{"formula": "Zr3Te2S4", "sg": "P3m1", "xc": "rev-vdW-DF2", "energy of formation [eV per atom]": -1.38}
{"formula": "MgV2O5", "sg": "Cmcm", "xc": "r²SCAN+rVV10", "energy of formation [eV per atom]": -2.75}
{"formula": "cadmium zinc oxide (CdZn3O4)", "sg": "P3m1", "xc": "r²SCANh", "energy of formation [eV per atom]": -1.50}
{"formula": "CsLi2BS3", "sg": "Pnma", "xc": "r2SCAN meta-GGA", "energy of formation [eV per atom]": -1.25}
{"formula": "PbCl2-type BaCl2", "observed": "formation enthalpy -205.6 kcal/mol (298 K)", "xc": "optB86b-vdW", "energy of formation [eV per atom]": -2.84}
{"formula": "mercury indium sulfide (HgIn2S4)", "sg": "Fd-3m", "xc": "r2SCAN meta-GGA", "energy of formation [eV per atom]": -0.64}
{"formula": "Mg4RhGa3 intermetallic", "sg": "Pmm2", "xc": "r2SCAN meta-GGA", "energy of formation [eV per atom]": -0.29}
{"formula": "yttrium platinum phosphide (YPt8P2)", "sg": "C2/m", "xc": "r2SCAN meta-GGA", "energy of formation [eV per atom]": -0.71}
{"formula": "La3NiGa10 intermetallic", "sg": "Pmmm", "xc": "r²SCAN+rVV10", "energy of formation [eV per atom]": -0.67}
{"formula": "ThCr2Si2-type YIr2Si2", "xc": "r2SCAN meta-GGA", "energy of formation [eV per atom]": -1.18}
{"formula": "B3 BeTe", "xc": "r²SCAN+rVV10", "energy of formation [eV per atom]": -0.46}
{"formula": "Bi-V", "xc": "r²SCAN+rVV10", "energy of formation [eV per atom]": 0.19}
{"formula": "ZrAgZn intermetallic", "sg": "I4mm", "xc": "r2SCAN meta-GGA", "energy of formation [eV per atom]": -0.13}
{"formula": "praseodymium yttrium sulfide (PrY3S6)", "sg": "P21/m", "xc": "r²SCAN+rVV10", "energy of formation [eV per atom]": -2.44}
{"formula": "vanadium iridium carbide (V2IrC)", "sg": "P63/mmc", "xc": "r2SCAN meta-GGA", "energy of formation [eV per atom]": -0.62}
{"formula": "AuTl8 intermetallic", "sg": "I4/mmm", "xc": "DFT (PBEsol)", "energy of formation [eV per atom]": 0.03}
{"formula": "zinc beryllium telluride (Zn3BeTe4)", "sg": "I-42m", "xc": "r²SCAN+rVV10", "energy of formation [eV per atom]": -0.51}
{"formula": "HfFeGe", "sg": "P-62m", "xc": "r2SCAN meta-GGA", "energy of formation [eV per atom]": -0.54}
{"formula": "strontium tin oxide (SrSn2O5)", "sg": "Cmce", "xc": "r2SCAN meta-GGA", "energy of formation [eV per atom]": -2.08}
{"formula": "ThCo3 intermetallic", "sg": "R-3m", "xc": "r2SCAN meta-GGA", "energy of formation [eV per atom]": -0.04}
{"formula": "LiAg6Cd intermetallic", "sg": "C2/m", "xc": "r2SCAN meta-GGA", "energy of formation [eV per atom]": -0.08}
{"formula": "cadmium zinc selenide (Cd3ZnSe4)", "sg": "P-43m", "xc": "HSE06 hybrid DFT", "energy of formation [eV per atom]": -0.78}
{"formula": "Li2C6N9H2Cl", "sg": "P1", "xc": "r²SCAN+rVV10", "energy of formation [eV per atom]": -0.34}
{"formula": "Fe3Sn7", "sg": "Im-3m", "xc": "r2SCAN meta-GGA", "energy of formation [eV per atom]": 0.23}
{"formula": "LaMg2Bi2 intermetallic", "sg": "P-3m1", "xc": "optB86b-vdW", "energy of formation [eV per atom]": -0.53}
{"formula": "calcium cadmium zinc oxide (Ca14CdZnO16)", "sg": "P4/mmm", "xc": "HSE06 hybrid DFT", "energy of formation [eV per atom]": -2.76}
{"formula": "iron cobalt germanide (Fe3Co4Ge2)", "sg": "P-3m1", "xc": "r2SCAN meta-GGA", "energy of formation [eV per atom]": -0.16}
{"formula": "PdCd2In", "sg": "P63cm", "case": "no spin", "xc": "r2SCAN meta-GGA", "energy of formation [eV per atom]": -0.31}
{"formula": "C54 TiSi2", "sg": "Fddd", "observed": "formation enthalpy -42.9 kcal/mol (orthorhombic)", "xc": "r2SCAN meta-GGA", "energy of formation [eV per atom]": -0.52}
{"formula": "Fe8Co2Ga intermetallic", "sg": "C2/m", "xc": "r2SCAN meta-GGA", "energy of formation [eV per atom]": -0.11}
{"formula": "pyrite-type MgTe2", "xc": "r²SCAN+rVV10", "energy of formation [eV per atom]": -0.72}
{"formula": "TcNi2 intermetallic", "sg": "Immm", "xc": "r2SCAN meta-GGA", "energy of formation [eV per atom]": 0.02}